DFT results

compound & functional & remark & standard deviation over sites of the lowest single-hop barrier (charge +1, the proton moves to another O) [eV] \\
\hline
interstitial H in amorphous In-Al-O with an In/Al atomic ratio of 2/1 & HSE06 (relaxed in HSE06) & a learned potential made the glass; not checked against measurements & 0.21 \\